Relaxed structures from a DFT study of interstitial O near the interface of amorphous Al2O3 on amorphous InGa3Zn2O8

They can include metastable forms and reference structures, such as a clean host or a free molecule. Learned potentials proposed many of the starting structures, and made any amorphous part.

A periodic cell (Al104Ga60In20O317Zn40, charge -2), relaxed in HSE06:
541
Lattice="11 11 0 -11 11 0 0 0 25.3497" pbc="T T T"
Ga -2.614 3.995 0.212
O 7.862 9.349 0.208
O -3.146 9.387 0.215
Ga -2.638 14.924 0.209
O 0.256 9.917 0.26
O 0.28 20.884 0.26
In 2.52 3.885 0.414
In 2.532 14.917 0.395
O -5.402 7.203 0.68
O 5.612 7.162 0.659
Zn -3.486 11.338 0.715
Zn 7.545 11.299 0.722
Zn -7.406 11.677 0.691
Zn 3.571 11.69 0.66
Ga -1.433 9.109 0.92
Ga -1.423 20.073 0.92
Ga 3.426 7.322 0.952
Ga -5.47 16.228 0.975
Ga 5.544 16.255 0.955
Ga 3.445 18.349 0.999
O 3.673 5.462 1.086
O -2.06 16.491 1.099
O 3.687 16.477 1.116
O -2.06 5.535 1.153
In -0.023 6.209 1.248
O 1.499 7.733 1.154
O -5.229 14.192 1.204
O 5.773 14.196 1.181
In -0.031 17.191 1.225
O 1.513 18.711 1.172
Zn -0.08 2.845 1.641
O -2.019 2.888 1.554
O 2.95 13.307 1.645
O -1.993 13.857 1.574
Zn -0.048 13.89 1.643
O 0.31 0.962 1.727
O -7.725 10.1 1.74
O 3.244 10.118 1.696
O 0.327 11.998 1.738
O -8.033 13.297 1.688
Zn -9.578 9.704 1.891
Zn 1.398 9.719 1.883
O 8.966 10.525 2.122
O -2.045 10.582 2.13
O -4.757 11.382 2.194
O 6.287 11.36 2.22
O 0.702 4.461 2.305
O -1.141 7.84 2.317
O 0.764 15.498 2.308
O -1.129 18.787 2.314
Ga 6.057 13.12 2.605
O 3.916 7.803 2.696
Ga -4.996 13.127 2.651
Zn -2.737 17.372 2.727
O -5.017 5.551 2.788
Zn -2.705 6.452 2.786
O -7.072 7.817 2.775
O -5.012 16.526 2.792
O -3.768 8.038 3.089
O 7.254 7.973 3.114
Ga -0.75 11.427 3.149
Zn -2.272 3.717 3.244
Ga 10.252 11.369 3.153
Zn -2.261 14.603 3.297
Ga -5.39 7.32 3.372
Ga 5.59 7.315 3.353
Ga 3.805 9.827 3.398
Ga 2.832 13.02 3.433
Ga -7.162 9.877 3.461
In -3.73 10.048 3.466
In 7.278 9.987 3.491
Ga -8.173 13.038 3.482
O 0.344 9.88 3.585
O 0.36 20.833 3.593
O 0.89 6.725 3.836
O 4.644 13.573 3.823
O -3.709 13.437 3.922
O 7.305 13.54 3.868
O -6.362 13.554 3.912
Zn 4.784 15.595 3.908
O 0.953 17.747 3.884
Ga 1.185 4.79 4.043
Ga -0.3 8.112 3.957
Zn -6.196 15.66 4.035
Ga 1.281 15.83 4.047
Ga -0.314 19.07 3.961
O -8.145 11.354 4.123
O 2.894 11.351 4.103
O -1.038 1.874 4.232
Zn 2.792 7.053 4.248
O -2.323 5.267 4.306
O 5.387 9.551 4.29
O -1.028 12.898 4.294
O -2.25 16.224 4.256
Zn 2.794 18.162 4.34
O -5.585 9.745 4.374
O 3 5.127 4.544
O 1.776 13.976 4.536
O 1.676 2.902 4.569
O 3.111 16.237 4.656
O 2.87 8.883 4.907
O -2.371 10.707 4.928
O 8.677 10.699 4.888
O 4.946 7.032 5.098
O -8.025 8.935 5.051
Zn -9.407 10.34 5.121
Zn 1.599 10.359 5.098
Ga 8.245 12.543 5.148
O -5.847 7.234 5.195
Ga -2.742 12.533 5.248
O -1.008 8.065 5.621
Ga 5.405 13.446 5.554
Ga -5.561 13.46 5.636
O 5.877 15.243 5.637
O -0.994 19.016 5.638
O -5.066 15.239 5.665
O 0.407 4.682 5.759
O 6.52 12.029 5.803
O 0.539 15.725 5.781
Zn -0.361 2.863 5.858
Ga 4.51 8.72 5.87
Zn -0.386 14.008 5.923
Ga -6.346 8.889 5.995
O -4.395 12.14 6.123
In -3.136 16.101 6.145
In -3.201 4.92 6.208
Zn 4.799 16.855 6.441
O -2.348 2.815 6.5
In 2.355 3.869 6.461
Zn -0.303 6.34 6.54
O -2.296 13.856 6.542
In 2.42 14.889 6.499
Zn -0.203 17.369 6.6
Zn 4.91 5.757 6.691
In -1.952 9.589 6.69
In 9.171 9.648 6.706
O 0.573 10.346 6.686
O 3.98 13.447 6.72
O 0.557 21.291 6.693
O 4.455 10.394 6.809
O -6.982 13.506 6.811
O -6.449 10.488 6.987
O 7.128 9.267 7.138
O -3.962 9.19 7.192
Ga 6.211 10.834 7.219
O -4.377 17.266 7.336
O 0.912 2.424 7.377
O 1.216 7.125 7.447
O 0.918 13.529 7.45
O -1.867 5.768 7.455
Ga -4.689 10.873 7.498
O -1.631 16.501 7.478
O 1.379 18.102 7.474
O 3.394 5.141 7.633
O 4.172 8.002 7.616
O -4.711 5.999 7.688
Zn 1.481 11.668 7.726
O 3.588 16.103 7.735
O -6.756 8.094 7.841
Ga 0.789 8.807 7.783
Zn -9.471 11.593 7.799
Ga 0.866 19.772 7.8
O -2.259 11.277 8.084
O 8.953 11.269 8.096
O 6.115 12.222 8.434
Ga 4.439 12.929 8.437
O -0.942 8.954 8.523
Ga 3.793 9.734 8.453
In -2.972 13.325 8.541
O -0.88 19.77 8.471
Zn 2.795 6.687 8.645
In 6.248 7.847 8.57
Ga -6.562 13.133 8.551
In 7.997 13.167 8.607
Ga -7.105 9.866 8.658
O -4.876 12.345 8.725
Zn 2.902 17.709 8.726
In -4.793 7.838 8.77
O 3.133 11.733 8.812
O 2.023 9.512 8.906
O -8.942 9.642 8.85
O -7.788 11.837 8.943
Ga 5.484 15.836 9.003
Ga 0.332 2.723 9.143
O -3.864 4.008 9.152
Zn -2.159 5.106 9.227
Ga 0.354 13.747 9.226
Zn -2.233 16.253 9.246
O -3.869 15.15 9.323
O 5.377 9.654 9.404
O -1.348 3.26 9.466
O -5.422 9.83 9.533
O -1.351 14.237 9.587
O 4.47 14.302 9.649
O 0.296 0.874 9.675
Ga -1.416 10.908 9.745
O 0.249 11.865 9.673
O 1.578 3.89 9.764
O 4.818 6.567 9.799
Ga 9.62 10.995 9.822
O -6.517 14.371 9.934
O 1.582 14.958 9.886
O -6.157 6.301 9.999
O -3.217 7.366 10.013
Ga -1.471 7.894 9.955
O -3.248 18.302 9.97
Ga -1.533 18.949 9.962
Ga -5.359 15.865 10.094
Zn 1.979 11.035 10.316
O -0.926 6.215 10.422
Zn -9.049 11.061 10.382
O 1.944 7.046 10.519
O -1.007 17.279 10.53
Zn -4.676 11.323 10.581
O -2.766 12.02 10.564
O 8.332 12.104 10.559
O 2.036 17.916 10.632
Ga 3.08 14.357 10.841
Ga 2.904 3.264 10.917
O -1.192 9.477 11.017
O -1.195 20.498 11.014
Zn 5.623 10.319 11.147
In 0.867 5.383 11.205
In 0.698 16.39 11.23
O -7.991 9.759 11.325
O 3.026 9.826 11.392
O 2.422 12.747 11.509
Ga 4.913 7.172 11.575
O -8.604 12.632 11.583
In -1.828 2.586 11.694
In -1.831 13.576 11.7
Zn -3.067 6.273 11.766
Zn -3.03 17.291 11.824
Ga 4.499 17.328 11.812
Ga 2.194 8.273 11.86
O -5.11 16.613 11.868
Ga 2.215 19.252 11.91
O 0.003 3.499 11.995
O 5.952 8.61 12.009
O 2.97 4.592 12.106
O -5.671 12.007 12.099
O 0.04 14.485 12.115
O 3.591 15.641 12.078
O -2.777 4.412 12.221
O 5.225 11.861 12.218
O -2.68 15.419 12.219
O -4.861 6.855 12.45
Zn -7.315 11.116 12.545
Zn 3.493 11.252 12.676
O -0.748 12.057 12.829
Ga 0.997 12.621 12.756
O -0.677 1.039 12.898
Ga 1.092 1.5 12.916
O 3.592 7.465 12.874
Ga -1.107 9.095 12.857
Ga -1.096 20.128 12.865
O -2.45 7.815 13.011
O 0.679 8.332 13.027
O 3.532 18.45 12.982
O -2.525 18.881 12.999
O 0.647 19.316 13.021
Zn 4.513 4.679 13.168
O 0.475 5.657 13.291
O 0.611 16.647 13.326
O 1.81 11.083 13.538
Ga 6.271 12.613 13.515
Ga -4.833 12.843 13.462
Ga -4.213 8.206 13.568
Ga 6.865 8.642 13.615
O -8.992 11.014 13.572
Al 0.051 4.03 13.699
O -2.979 13.066 13.661
O 8.084 13.054 13.726
O 6.023 14.484 13.698
O -4.417 9.994 13.813
O -4.971 14.639 13.761
Zn 4.21 15.062 13.791
Al -3.184 3.995 13.888
Al -3.136 15.032 13.869
Al 0.172 15.054 13.898
O 6.812 10.419 13.996
O 1.246 2.825 14.138
O 1.404 13.788 14.067
Al 0.716 7.033 14.275
Al 0.712 18.062 14.314
O -1.262 10.008 14.45
O 9.726 10.003 14.47
O -1.441 4.005 14.646
Ga -1.556 11.924 14.594
O -1.443 14.966 14.636
Al 3.802 7.495 14.717
Ga 9.49 11.941 14.661
O -3.495 5.542 14.845
Al -7.22 7.484 14.825
O -3.455 16.602 14.763
O 4.305 5.704 14.915
O 5.838 7.676 14.939
O 3.369 9.301 15.041
O 4.243 16.683 15.014
O -5.191 7.595 15.123
O -7.575 9.274 15.124
Al 1.986 10.473 15.147
O -5.485 12.324 15.147
O 2.173 6.748 15.161
Al -8.931 10.457 15.209
Al -4.511 10.818 15.338
O 5.595 12.402 15.311
O 2.129 17.79 15.266
O -0.614 7.272 15.37
O -0.652 18.284 15.376
O 3.34 14.424 15.55
O 3.26 3.42 15.618
Al 6.598 10.98 15.623
Al -5.064 16.767 15.582
Al -5.101 5.796 15.674
Al -2.18 6.46 15.726
Al 2.65 5.095 15.819
Al 1.536 13.499 15.832
Al -2.226 17.504 15.753
Al 1.555 2.547 15.887
Al -1.007 8.977 15.94
O -2.913 11.344 15.928
O -0.417 12.88 15.905
O 0.867 15.29 15.883
Al 2.581 16.118 15.858
O -0.419 1.89 15.985
Al -1.024 20.01 15.985
O -2.677 8.191 16.097
O 0.704 9.648 16.067
O 8.239 11.346 16.12
O 2.353 11.937 16.057
O -8.661 11.954 16.078
Al -6.212 13.723 16.133
O -2.72 19.232 16.089
O 0.721 20.644 16.066
O 0.872 4.292 16.176
Al 4.84 13.735 16.251
Al -1.067 3.578 16.424
Al -1.136 14.537 16.399
O 5.759 9.781 16.539
O -5.128 15.128 16.475
O -5.21 9.776 16.551
O 5.855 15.16 16.555
Al 6.602 8.203 16.734
Al 4.088 9.354 16.673
Al -4.333 8.206 16.766
Al -6.872 9.325 16.769
O -1.965 16.167 16.932
O -2.826 2.9 17.003
O -1.924 5.195 16.964
O -6.889 7.612 17.03
O 4.162 7.645 16.954
O -2.828 13.846 16.978
O -4.254 17.389 17.125
O -4.235 6.383 17.212
Al -3.591 4.45 17.384
Al -3.62 15.387 17.361
Al -2.942 12.183 17.487
O 2.74 5.345 17.574
O -8.037 10.188 17.644
O 2.974 10.179 17.64
Al 8.126 12.278 17.608
O 2.655 16.296 17.606
O -6.564 12.939 17.654
O 4.375 12.974 17.732
O 1.662 2.533 17.846
Al 1.22 9.614 17.789
O 1.64 13.566 17.769
Al 1.216 20.628 17.794
Al -8.197 12.033 17.921
Al 2.779 12.011 17.93
Al 2.997 6.99 18.123
O -0.693 9.113 18.145
O -0.73 20.126 18.115
Al 1.284 4.373 18.182
O 1.523 7.952 18.223
O -0.578 14.473 18.197
Al 2.935 17.962 18.155
O 1.484 18.957 18.244
O -0.585 3.476 18.254
O 6.631 11.622 18.318
Al 1.278 15.336 18.331
O -4.354 11.594 18.353
O -4.035 8.538 18.493
O 6.923 8.523 18.462
O -1.525 11.808 18.477
Al 0.03 12.801 18.515
Al 0.063 1.827 18.578
O 0.232 5.752 18.59
O -10.015 11.194 18.623
O 1.014 11.22 18.575
O 9.484 11.872 18.627
O 0.211 16.733 18.581
Al -1.445 16.066 18.939
Al -3.66 17.828 18.918
Al -1.408 5.065 18.969
Al -3.635 6.833 18.963
Al -0.136 7.44 18.961
Al -0.159 18.438 18.954
O -3.389 4.798 19.111
O -1.893 6.869 19.114
O -3.408 15.793 19.067
O -1.914 17.867 19.06
Al -5.751 12.546 19.201
Al 5.227 12.547 19.247
Al -4.519 10.049 19.421
Al 6.479 10.056 19.39
Al -1.434 10.25 19.354
Al 9.581 10.261 19.371
O -6.188 9.352 19.637
O 4.826 9.359 19.653
O -7.479 11.928 19.66
O 3.49 11.902 19.696
O 3.586 6.819 19.762
O 3.555 17.793 19.777
O 1.974 4.276 20.02
O -4.941 6.448 20.11
O 6.064 6.436 20.085
O -4.927 13.904 20.125
O 6.067 13.913 20.143
O 1.976 15.251 20.061
O -2.923 10.104 20.237
O 8.071 10.061 20.216
O 0.578 12.907 20.231
O 0.593 1.887 20.297
Al -9.917 11.145 20.506
Al 1.094 11.164 20.467
Al -4.772 15.694 20.523
Al 6.248 15.704 20.528
Al -5.998 7.837 20.634
Al 5.014 7.831 20.631
O -8.795 9.74 20.601
O 2.174 9.731 20.574
O -5.185 11.458 20.632
O 5.849 11.468 20.624
O -1.113 4.704 20.695
O 0.287 7.506 20.681
Al 3.851 10.422 20.69
Al -7.118 10.472 20.675
O -1.134 15.71 20.665
O 0.278 18.488 20.672
Al 3.035 5.499 20.773
O -0.453 10.348 20.775
Al 3.037 16.492 20.819
O -0.454 21.301 20.804
Al 1.423 3.078 21.211
Al 1.404 14.035 21.235
O 4.454 4.587 21.361
O 4.462 15.595 21.382
Al 0.155 5.83 21.534
Al 1.818 8.153 21.528
Al -4.335 12.816 21.482
Al 6.68 12.822 21.489
Al 0.136 16.822 21.527
Al 1.822 19.146 21.533
O -4.648 8.63 21.568
O 6.355 8.588 21.592
O 1.921 6.269 21.903
O -7.312 8.2 21.881
O 3.69 8.251 21.864
Al -3.291 9.6 21.896
Al 7.711 9.567 21.884
O 1.893 17.247 21.92
O -3.722 4.883 22.039
O 8.348 13.347 21.993
O -2.66 13.354 21.961
O -3.731 15.876 22.025
Al -2.046 15.218 22.134
Al -2.037 4.225 22.151
O -8.227 13.445 22.235
O 2.78 13.459 22.247
O -9.894 11.367 22.305
O 1.115 11.419 22.256
O 0.548 4.017 22.392
O 0.503 14.984 22.377
O -6.993 10.941 22.48
O 4.01 10.939 22.475
Al -0.275 10.199 22.585
Al -6.786 14.387 22.646
Al -0.277 21.159 22.611
O -1.805 9.08 22.715
Al 4.231 14.388 22.654
O -1.811 20.044 22.72
O -1.115 6.059 22.762
O -3.8 11.122 22.85
O 7.202 11.09 22.844
O 5.715 13.449 22.845
O -5.294 13.456 22.837
O -1.127 17.021 22.764
O 0.907 8.846 23.029
Al -8.427 11.831 23.047
Al 2.579 11.834 23.035
O 0.905 19.799 23.037
Al -4.34 5.787 23.44
O -5.908 6.409 23.394
O 5.078 6.402 23.354
Al -4.36 16.762 23.436
Al -1.663 7.495 23.537
Al -6.704 7.924 23.483
Al 4.292 7.92 23.462
Al -5.533 10.83 23.515
Al 5.47 10.809 23.515
Al 8.522 12.341 23.471
Al -2.466 12.393 23.463
Al -1.671 18.461 23.544
O -1.662 3.8 23.936
O -0.964 11.503 23.853
O 10.025 11.464 23.876
O -1.678 14.753 23.922
O -3.339 7.138 24.016
O -3.345 18.101 24.014
Al 0.107 3.974 24.06
O 5.465 9.146 24.125
O -5.53 9.162 24.119
Al 0.086 14.974 24.052
O -6.906 14.476 24.404
O 4.115 14.49 24.408
O -8.028 8.03 24.638
O 2.956 8.02 24.607
O -8.836 11.557 24.703
O 2.14 11.559 24.678
O -4.29 4.617 24.832
Al 1.12 8.405 24.772
Al -5.244 13.61 24.768
Al 5.769 13.582 24.769
O -4.321 15.573 24.816
Al 1.136 19.382 24.782
O -5.827 11.873 24.902
O 5.16 11.86 24.894
O -3.422 12.927 24.863
O 7.572 12.885 24.861
O 0.57 2.586 25.048
O 0.967 5.155 25.018
O -0.663 7.724 24.98
Al -4.347 8.212 25.049
Al 6.654 8.183 25.039
O 0.968 16.159 24.988
O -0.658 18.697 24.98
O 0.566 13.604 25.053
Al 0.445 0.742 25.215
Al 0.435 11.767 25.215
